DFT results

HSE06 gives K4AgAu3C8 (Fmmm, no. 69) an energy of mixing ΔE_mix (reference states: KAgC2 and KAuC2, both in space group P42/mmc) of -0.336 meV atom⁻¹.

HSE06 predicts that K4Ag3AuC8 (Fmmm, no. 69) has an energy of mixing ΔE_mix (reference states: KAgC2 and KAuC2, both in space group P42/mmc) of -0.334 meV atom⁻¹.